First-principles data

[r2SCAN meta-GGA] Ca6AgIn (I4/mmm): mean Bader charge (Ca) = 0.69 e, mean Bader charge (Ag) = -1.85 e, mean Bader charge (In) = -2.27 e
[r2SCAN meta-GGA] La8YIn2 (Immm): mean Bader charge (La) = 0.44 e, mean Bader charge (Y) = 0.02 e, mean Bader charge (In) = -1.78 e
[r2SCAN meta-GGA] Mg6Pt5 (Cmmm): mean Bader charge (Mg) = 1.60 e, mean Bader charge (Pt) = -1.92 e
[r²SCAN+U] Sr2CoO2Cl2 (I4/mmm): mean Bader charge (Sr) = 1.60 e, mean Bader charge (Co) = 1.27 e, mean Bader charge (O) = -1.42 e, mean Bader charge (Cl) = -0.82 e
[r2SCAN meta-GGA] NiRh4ZnGa2 (P4/mmm): mean Bader charge (Ni) = 0.31 e, mean Bader charge (Rh) = -0.52 e, mean Bader charge (Zn) = 0.51 e, mean Bader charge (Ga) = 0.63 e
[r2SCAN meta-GGA] Cr2Ni6Pt (C2/m): mean Bader charge (Cr) = 0.92 e, mean Bader charge (Ni) = -0.15 e, mean Bader charge (Pt) = -0.94 e
[r2SCAN meta-GGA] Zr8ZnC4 (I4/m): mean Bader charge (Zr) = 1.30 e, mean Bader charge (Zn) = -1.21 e, mean Bader charge (C) = -2.29 e
[r2SCAN meta-GGA] RbNaYF5 (C2/c): mean Bader charge (Rb) = 0.92 e, mean Bader charge (Na) = 0.90 e, mean Bader charge (Y) = 2.38 e, mean Bader charge (F) = -0.84 e
[r²SCAN+rVV10] CeHgBr6 (P-31m): mean Bader charge (Ce) = 2.03 e, mean Bader charge (Hg) = 0.72 e, mean Bader charge (Br) = -0.46 e
[r2SCAN meta-GGA] NbNi12Ge3 (P4/mmm): mean Bader charge (Nb) = 1.29 e, mean Bader charge (Ni) = -0.15 e, mean Bader charge (Ge) = 0.19 e
[r2SCAN meta-GGA] Sc8CoPd2 (C2/m): mean Bader charge (Sc) = 1.24 e, mean Bader charge (Co) = -3.52 e, mean Bader charge (Pd) = -3.21 e
[r²SCAN+rVV10] Li2TlSbBr6 (R-3): mean Bader charge (Li) = 0.91 e, mean Bader charge (Tl) = 0.73 e, mean Bader charge (Sb) = 1.44 e, mean Bader charge (Br) = -0.66 e